Calculated properties

Q: What does r²SCAN+U give for monoclinic Ni3GeO5 (P21/c, monoclinic)?
A: The atomic volume is 9.8 A^3/atom.

Task: estimate the DFT-r2SCAN result for tetragonal MoO (P41, tetragonal).
Answer: atomic volume 11.7 A^3/atom